DFT results

neutral Al atom interacting with a neutral Sb atom in vacuum, ΔE = E_pair − ΣE_atom, lowest electronic state identified by scalar-relativistic PBE0 (remark: not checked against measurements) -> pair potential V(r) at r = 0.6 Å 734.7 eV, pair potential V(r) at r = 0.7 Å 455.6 eV, pair potential V(r) at r = 0.8 Å 279.7 eV, pair potential V(r) at r = 0.9 Å 172.6 eV, pair potential V(r) at r = 1 Å 109.3 eV, pair potential V(r) at r = 1.1 Å 71.29 eV
neutral Be atom interacting with a neutral Kr atom in vacuum, ΔE = E_pair − ΣE_atom, lowest electronic state identified by scalar-relativistic r2SCAN (remark: not checked against measurements) -> pair potential V(r) at r = 0.8 Å 89.70 eV, pair potential V(r) at r = 0.9 Å 61.10 eV, pair potential V(r) at r = 1 Å 41.64 eV, pair potential V(r) at r = 1.1 Å 28.28 eV, pair potential V(r) at r = 1.2 Å 19.21 eV, pair potential V(r) at r = 1.3 Å 13.14 eV
neutral Cd atom interacting with a neutral W atom in vacuum, ΔE = E_pair − ΣE_atom, lowest electronic state identified by scalar-relativistic CCSD(T) (remark: not checked against measurements; lacks spin-orbit coupling, which matters here) -> pair potential V(r) at r = 1.8 Å 10.32 eV, pair potential V(r) at r = 2 Å 4.308 eV, pair potential V(r) at r = 2.2 Å 1.458 eV, pair potential V(r) at r = 2.4 Å 0.173 eV, pair potential V(r) at r = 2.6 Å -0.335 eV
isolated neutral Ni–Ni atom pair, ΔE = E_pair − ΣE_atom, lowest electronic state identified by scalar-relativistic r2SCAN (remark: not checked against measurements) -> pair potential V(r) at r = 0.25 Å 8302.2 eV, pair potential V(r) at r = 0.3 Å 5369.5 eV, pair potential V(r) at r = 0.35 Å 3668.3 eV, pair potential V(r) at r = 0.4 Å 2524.2 eV, pair potential V(r) at r = 0.45 Å 1722.1 eV, pair potential V(r) at r = 0.5 Å 1200.0 eV
neutral N atom interacting with a neutral Ag atom in vacuum, ΔE = E_pair − ΣE_atom, lowest electronic state identified by scalar-relativistic PBE0 (remark: not checked against measurements) -> pair potential V(r) at r = 0.45 Å 915.8 eV, pair potential V(r) at r = 0.5 Å 680.1 eV, pair potential V(r) at r = 0.6 Å 373.0 eV, pair potential V(r) at r = 0.7 Å 207.9 eV, pair potential V(r) at r = 0.8 Å 120.2 eV, pair potential V(r) at r = 0.9 Å 71.87 eV
an isolated pair of neutral Cl and Cs atoms, lowest electronic state found, relative to the separate atoms by scalar-relativistic PBE0 (remark: not checked against measurements) -> pair potential V(r) at r = 0.25 Å 9627.4 eV, pair potential V(r) at r = 0.3 Å 6361.4 eV, pair potential V(r) at r = 0.35 Å 4286.5 eV, pair potential V(r) at r = 0.4 Å 3009.3 eV, pair potential V(r) at r = 0.45 Å 2192.4 eV, pair potential V(r) at r = 0.5 Å 1647.6 eV
neutral Si atom interacting with a neutral Kr atom in vacuum, ΔE = E_pair − ΣE_atom, lowest electronic state identified by scalar-relativistic r2SCAN (remark: not checked against measurements) -> pair potential V(r) at r = 1.1 Å 73.22 eV, pair potential V(r) at r = 1.2 Å 50.17 eV, pair potential V(r) at r = 1.3 Å 34.06 eV, pair potential V(r) at r = 1.4 Å 23.00 eV, pair potential V(r) at r = 1.5 Å 15.48 eV, pair potential V(r) at r = 1.6 Å 10.41 eV
neutral B atom interacting with a neutral Ar atom in vacuum, ΔE = E_pair − ΣE_atom, lowest electronic state identified by scalar-relativistic Hartree-Fock (remark: not checked against measurements) -> pair potential V(r) at r = 1.3 Å 9.037 eV, pair potential V(r) at r = 1.4 Å 6.416 eV, pair potential V(r) at r = 1.5 Å 4.760 eV, pair potential V(r) at r = 1.6 Å 3.647 eV, pair potential V(r) at r = 1.8 Å 2.282 eV, pair potential V(r) at r = 2 Å 1.455 eV
neutral Si atom interacting with a neutral La atom in vacuum, ΔE = E_pair − ΣE_atom, lowest electronic state identified by scalar-relativistic Hartree-Fock (remark: not checked against measurements) -> pair potential V(r) at r = 0.25 Å 8273.3 eV, pair potential V(r) at r = 0.3 Å 5502.8 eV, pair potential V(r) at r = 0.35 Å 3740.5 eV, pair potential V(r) at r = 0.4 Å 2612.7 eV, pair potential V(r) at r = 0.45 Å 1891.6 eV, pair potential V(r) at r = 0.5 Å 1415.0 eV
neutral Rb atom interacting with a neutral Pd atom in vacuum, ΔE = E_pair − ΣE_atom, lowest electronic state identified by scalar-relativistic CCSD(T) (remark: not checked against measurements) -> pair potential V(r) at r = 1.6 Å 11.42 eV, pair potential V(r) at r = 1.8 Å 3.678 eV, pair potential V(r) at r = 2 Å 0.615 eV, pair potential V(r) at r = 2.2 Å -0.543 eV, pair potential V(r) at r = 2.4 Å -0.977 eV
neutral B atom interacting with a neutral N atom in vacuum, ΔE = E_pair − ΣE_atom, lowest electronic state identified by scalar-relativistic CCSD(T) (remark: not checked against measurements) -> pair potential V(r) at r = 0.7 Å 36.07 eV, pair potential V(r) at r = 0.8 Å 17.27 eV, pair potential V(r) at r = 0.9 Å 6.455 eV, pair potential V(r) at r = 1 Å 0.483 eV
neutral Sn atom interacting with a neutral I atom in vacuum, ΔE = E_pair − ΣE_atom, lowest electronic state identified by scalar-relativistic CCSD(T) (remark: not checked against measurements; less sure, as one determinant describes the pair poorly) -> pair potential V(r) at r = 0.8 Å 767.5 eV
neutral Co atom interacting with a neutral Te atom in vacuum, ΔE = E_pair − ΣE_atom, lowest electronic state identified by scalar-relativistic r2SCAN (remark: not checked against measurements; r2SCAN's free Co atom has a configuration that isn't the lowest in CCSD(T)) -> pair potential V(r) at r = 1.6 Å 7.750 eV, pair potential V(r) at r = 1.8 Å 0.628 eV, pair potential V(r) at r = 2 Å -2.175 eV, pair potential V(r) at r = 2.2 Å -3.003 eV
an isolated pair of neutral Cl and Hg atoms, lowest electronic state found, relative to the separate atoms by scalar-relativistic Hartree-Fock (remark: not checked against measurements) -> pair potential V(r) at r = 0.7 Å 649.1 eV, pair potential V(r) at r = 0.8 Å 391.3 eV, pair potential V(r) at r = 0.9 Å 240.5 eV, pair potential V(r) at r = 1 Å 152.3 eV, pair potential V(r) at r = 1.1 Å 99.03 eV, pair potential V(r) at r = 1.2 Å 65.47 eV
neutral Zn atom interacting with a neutral Ru atom in vacuum, ΔE = E_pair − ΣE_atom, lowest electronic state identified by scalar-relativistic CCSD(T) (remark: not checked against measurements) -> pair potential V(r) at r = 2.2 Å -0.122 eV, pair potential V(r) at r = 2.4 Å -0.471 eV
neutral Se atom interacting with a neutral Xe atom in vacuum, ΔE = E_pair − ΣE_atom, lowest electronic state identified by scalar-relativistic LDA (remark: not checked against measurements) -> pair potential V(r) at r = 1.3 Å 68.77 eV, pair potential V(r) at r = 1.4 Å 46.53 eV, pair potential V(r) at r = 1.5 Å 31.12 eV, pair potential V(r) at r = 1.6 Å 20.51 eV, pair potential V(r) at r = 1.8 Å 8.351 eV, pair potential V(r) at r = 2 Å 2.930 eV